[DFT (PBEsol)] TaMnCoGa (#216): incompressibility = 235 GPa
[GFN1-xTB (tight binding)] In6AlP7 (#160): incompressibility = 68 GPa